## rhombohedral Li2TaNbO6 [R-3, No. 148], uniaxial [1-100] strain of -2%
DFT (PBEsol) results
mean transverse strain: 0.436 %